First-principles data

| compound | symmetry | case | theory | remark | result |
|---|---|---|---|---|---|
| As1 Cu1 Mg1 | P3m1, no. 156 | (11-20) face, 4.1 Å thick film | hybrid DFT (HSE06) | - | ionisation energy 5.09 eV |
| TaV2N | C2/m | (001) surface, 5.6 Å film | DFT (PBEsol) | - | mean nearest-neighbour distance 1.923 Å; vertical distance between the film's topmost and bottommost nuclei 4.556 Å; smallest interatomic separation 1.802 Å |
| GaAl4P4As | Cm | (010) surface, 3.9 Å film | PBEsol+D3 | - | ionisation energy 5.90 eV |
| Cu2HfS3 | P21/m | - | MS2 | - | reciprocal of the direction-averaged inverse hole effective mass 0.558 m_0 |
| B2 Fe1 Mn2 | P4/mbm, no. 127 | (101) face, 9.0 Å thick film | BEEF-vdW | - | electronic density of states near the Fermi level (within about 0.2 eV) 0.746 states/eV per atom; spin polarization near the Fermi level 19.01 %; maximum site-projected spin moment 3.141 Bohr magnetons |
| SiC2N4 | Pn-3m | - | DFT (r2SCAN) | - | atomic volume 20.9 Å³/atom |
| Ba2CdSe2F2 | P-4m2 | neutral Ba interstitial, 28-atom cell, from the pure elements | MS-B86bl | doubtful: it includes the strain energy of another functional's geometry | defect formation enthalpy ΔHf 0.51 eV |
| Cr2GaC MAX phase | P63/mmc | Be substituting for Cr, 1 in 16 | DFT (PBEsol) | - | ΔE_sub 0.87 eV |